First-principles data

Within MACE-MPA-0 (machine-learned potential), Fe2Co3Ni3B4 (space group Amm2) is found to have a GH of 115.2 GPa, a Young's modulus E in the Hill approximation of 298.1 GPa, a largest normal-mode wavenumber at the simulation cell's Brillouin-zone center of 521.1 1/cm, an excess enthalpy over a mechanical mixture of Amm2 Co5Ni3B4 and Amm2 Fe5Ni3B4 of 1.128 meV atom⁻¹, a ν_VRH of 0.293 and a polycrystalline longitudinal sound velocity of 7.029 km s⁻¹. Cd4S2TeSe (space group I-4, No. 82) was studied in PET-OMat-S+D3(BJ) (machine-learned potential), where its GH equals 13.89 GPa, its Young's modulus E in the Hill approximation equals 38.24 GPa, its largest normal-mode wavenumber at the simulation cell's Brillouin-zone center equals 272.8 1/cm, its excess enthalpy over a mechanical mixture of I-42d Cd2SSe and I-42d Cd2STe equals 4.180 meV atom⁻¹, its ν_VRH equals 0.376 and its polycrystalline longitudinal sound velocity equals 3.637 km s⁻¹. Within PET-OMAD-S (machine-learned potential), HfTi3W4As8 (space group Cm) is found to have a GH of 83.52 GPa, a Young's modulus E in the Hill approximation of 210.7 GPa, a largest normal-mode wavenumber at the simulation cell's Brillouin-zone center of 318.9 1/cm, an excess enthalpy over a mechanical mixture of Pmc21 TiWAs2 and Pmc21 HfWAs2 of 6.702 meV atom⁻¹, a ν_VRH of 0.261 and a polycrystalline longitudinal sound velocity of 5.004 km s⁻¹. Sr3LaMgIn3 (space group R3m) was studied in PET-MAD-S 1.6 (machine-learned potential), where its GH equals 18.75 GPa, its Young's modulus E in the Hill approximation equals 47.01 GPa, its largest normal-mode wavenumber at the simulation cell's Brillouin-zone center equals 175.2 1/cm, its excess enthalpy over a mechanical mixture of R-3m La4MgIn3 and R-3m Sr4MgIn3 equals 8.255 meV atom⁻¹, its ν_VRH equals 0.254 and its polycrystalline longitudinal sound velocity equals 3.419 km s⁻¹. ZrTi3B2 (space group Cm) was studied in SevenNet-l3i5 (machine-learned potential), where its GH equals 58.72 GPa, its Young's modulus E in the Hill approximation equals 154.7 GPa, its largest normal-mode wavenumber at the simulation cell's Brillouin-zone center equals 575.2 1/cm, its excess enthalpy over a mechanical mixture of C2/m Zr2B and C2/m Ti2B equals 25.64 meV atom⁻¹, its ν_VRH equals 0.317 and its polycrystalline longitudinal sound velocity equals 6.588 km s⁻¹. Ba2Ir2Al7In (space group P2/m, No. 10) was studied in PET-OMat-S (machine-learned potential), where its GH equals 39.68 GPa, its Young's modulus E in the Hill approximation equals 96.07 GPa, its largest normal-mode wavenumber at the simulation cell's Brillouin-zone center equals 453.7 1/cm, its excess enthalpy over a mechanical mixture of Pmma BaIrIn4 and Pmma BaIrAl4 equals 63.10 meV atom⁻¹, its ν_VRH equals 0.211 and its polycrystalline longitudinal sound velocity equals 4.268 km s⁻¹. Zr3TaAl2C2 (space group Cm, No. 8) was studied in SevenNet-0 (machine-learned potential), where its GH equals 48.12 GPa, its Young's modulus E in the Hill approximation equals 128.1 GPa, its largest normal-mode wavenumber at the simulation cell's Brillouin-zone center equals 596.4 1/cm, its excess enthalpy over a mechanical mixture of P63/mmc Ta2AlC and P63/mmc Zr2AlC equals -1.944 meV atom⁻¹, its ν_VRH equals 0.331 and its polycrystalline longitudinal sound velocity equals 5.375 km s⁻¹. Within PET-OMat-S (machine-learned potential), Rb2MgZn2Se4 (space group C2/m, No. 12) is found to have a GH of 14.08 GPa, a Young's modulus E in the Hill approximation of 35.74 GPa, a ν_VRH of 0.269, a polycrystalline longitudinal sound velocity of 3.216 km s⁻¹, a transverse sound velocity vt of the polycrystalline aggregate of 1.808 km s⁻¹ and a Debye temperature (elastic) of 198.4 K. Within PET-OMat-S (machine-learned potential), GaAlBP3 (space group P1, No. 1) is found to have a GH of 63.51 GPa, a Young's modulus E in the Hill approximation of 156.8 GPa, a ν_VRH of 0.234, a polycrystalline longitudinal sound velocity of 7.588 km s⁻¹, a transverse sound velocity vt of the polycrystalline aggregate of 4.471 km s⁻¹ and a Debye temperature (elastic) of 568.6 K. Within MACE-MPA-0 (machine-learned potential), HfTiAu10Zn8 (space group I4/mmm, No. 139) is found to have a GH of 23.51 GPa, a Young's modulus E in the Hill approximation of 66.14 GPa, a largest normal-mode wavenumber at the simulation cell's Brillouin-zone center of 170.0 1/cm, an excess enthalpy over a mechanical mixture of P4/mmm HfAu5Zn4 and P4/mmm TiAu5Zn4 of 0.953 meV atom⁻¹, a ν_VRH of 0.407 and a polycrystalline longitudinal sound velocity of 3.321 km s⁻¹. BaSb2AlGaO7 (space group R3, No. 146) was studied in SevenNet-0 (machine-learned potential), where its GH equals 17.96 GPa, its Young's modulus E in the Hill approximation equals 48.41 GPa, its largest normal-mode wavenumber at the simulation cell's Brillouin-zone center equals 887.2 1/cm, its excess enthalpy over a mechanical mixture of R32 BaSb2Al2O7 and R32 BaSb2Ga2O7 equals -0.352 meV atom⁻¹, its ν_VRH equals 0.348 and its polycrystalline longitudinal sound velocity equals 4.146 km s⁻¹. Within EAM (force field), TiNi5 (space group Cmmm, No. 65) is found to have a GH of 69.46 GPa, a Young's modulus E in the Hill approximation of 181.8 GPa, a ν_VRH of 0.309, a polycrystalline longitudinal sound velocity of 5.583 km s⁻¹, a transverse sound velocity vt of the polycrystalline aggregate of 2.936 km s⁻¹ and a Debye temperature (elastic) of 430.3 K. BaAgCrTe3 (space group P21/m, No. 11) was studied in PBEsol, where its GH equals 20.72 GPa, its Young's modulus E in the Hill approximation equals 53.19 GPa, its maximum spin magnetic moment on a single atom equals 3.093 μ_B, its ν_VRH equals 0.284, its polycrystalline longitudinal sound velocity equals 3.164 km s⁻¹ and its transverse sound velocity vt of the polycrystalline aggregate equals 1.739 km s⁻¹. Nb3W13 (space group Amm2, No. 38) was studied in MACE-MPA-0 (machine-learned potential), where its GH equals 134.1 GPa, its Young's modulus E in the Hill approximation equals 355.1 GPa, its largest normal-mode wavenumber at the simulation cell's Brillouin-zone center equals 263.6 1/cm, its ν_VRH equals 0.324, its polycrystalline longitudinal sound velocity equals 5.526 km s⁻¹ and its transverse sound velocity vt of the polycrystalline aggregate equals 2.818 km s⁻¹. Mg3CoF8 (space group C2/m) was studied in MACE-MPA-0 (machine-learned potential), where its GH equals 46.68 GPa, its Young's modulus E in the Hill approximation equals 119.5 GPa, its ν_VRH equals 0.280, its polycrystalline longitudinal sound velocity equals 6.731 km s⁻¹, its transverse sound velocity vt of the polycrystalline aggregate equals 3.721 km s⁻¹ and its Debye temperature (elastic) equals 544.5 K. Within PET-MAD-S 1.6 (machine-learned potential), Ta4NbW5 (space group Cmmm, No. 65) is found to have a GH of 71.19 GPa, a Young's modulus E in the Hill approximation of 188.7 GPa, a largest normal-mode wavenumber at the simulation cell's Brillouin-zone center of 192.1 1/cm, an excess enthalpy over a mechanical mixture of I4/mmm Ta2W3 and I4/mmm Ta2Nb3 of 3.887 meV atom⁻¹, a ν_VRH of 0.326 and a polycrystalline longitudinal sound velocity of 4.018 km s⁻¹.